Within r2SCAN, orthorhombic Pt2B [Fddd] is found to have a width of the hyperbolic region of 0.00 eV. tetragonal Hf2PdH2 [I4/mmm] was studied in r2SCAN, where its width of the hyperbolic region equals 0.00 eV. BaPt3Si [P4mm] was studied in r2SCAN, where its width of the hyperbolic region equals 0.00 eV. orthorhombic Ag3Sn [Imm2] was studied in r2SCAN, where its width of the hyperbolic region equals 0.00 eV. orthorhombic Ni3B [Cmcm] was studied in r2SCAN, where its width of the hyperbolic region equals 0.00 eV. Within r2SCAN, monoclinic Mn2Au5 [C2/m] is found to have a width of the hyperbolic region of 0.00 eV. Within r2SCAN, Pt5Se4 [P21/c] is found to have a width of the hyperbolic region of 0.00 eV. Within r2SCAN, tetragonal Rh3Sn [I4/mmm] is found to have a width of the hyperbolic region of 0.00 eV. Within r2SCAN, tetragonal Pt5CdP [P4/mmm] is found to have a width of the hyperbolic region of 0.00 eV. Within r²SCAN+rVV10, LaPdSb2 [P4/nmm] is found to have a width of the hyperbolic region of 0.00 eV. La2Pt4Al3Si [P-4m2] was studied in r2SCAN, where its width of the hyperbolic region equals 0.00 eV. Within r2SCAN, tetragonal TaPd6Ga [P4/mmm] is found to have a width of the hyperbolic region of 0.00 eV.